Simulation summary

Sc2Fe4SiGeC2 (Amm2)
functional: PBEsol
remark: doubtful: the average over energy may be far from the value at the Fermi level itself, and can even change the other way
mean density of states in a window of roughly ±0.2 eV centred on E_F: 0.896 states/eV per atom

MnTe₂ (manganese ditelluride) (Cmce, No. 64)
functional: r2SCAN+rVV10
reflectance R at λ = 589 nm: 45.58 %
n(589 nm): 2.638
k at 589 nm: 2.481
n(193 nm): 1.637
k at 193 nm: 1.302

C2N2Se (Cmce), at 8 GPa
functional: rVV10
remark: without LO-TO splitting
maximum zone-center phonon frequency (no LO-TO splitting): 2220 1/cm

InGeBi (Cm, No. 8)
functional: HISS
atomic volume: 26.2 Å³ per atom

CuNiCo (I4mm, No. 107)
functional: EAM (force field)
Voigt–Reuss–Hill shear modulus: 70.79 GPa
VRH Young's modulus: 184.6 GPa
total energy with respect to the P4/nmm structure: 7.37 meV/atom
Poisson's ratio ν_H in the Hill approximation: 0.304
longitudinal acoustic velocity (polycrystalline average): 5.316 km/s
shear sound speed (polycrystalline): 2.820 km/s

BaSr2Ca3 (P4/mmm), -1% biaxial strain in the (100) plane
functional: HSE06
atomic volume: 52.2 Å³ per atom

Al₂Co₃Nb (P4/mmm, No. 123)
functional: TM
mean density of states in a window of roughly ±0.2 eV centred on E_F: 0.493 states/eV per atom

In₂Cd₂AuRu (P4/mmm, No. 123)
functional: HSE06
remark: doubtful
mean density of states in a window of roughly ±0.4 eV centred on E_F: 0.415 states/eV per atom

IrCa₂O₄ (I4/mmm, No. 139)
functional: PBEsol
min. optical phonon freq. at Γ (imag. as negative): -104.1 1/cm

NaAgTlPO4 (I-4)
functional: WC
atomic volume: 14.5 Å³ per atom

In₅CdPd₂ (Amm2, No. 38), 2 GPa
functional: PBEsol
theoretical band-gap energy: 0.00 eV

Si₃Sb₄ (C2/m, No. 12), 7.5 GPa
functional: LDA
mean density of states in a window of roughly ±0.2 eV centred on E_F: 0.460 states/eV per atom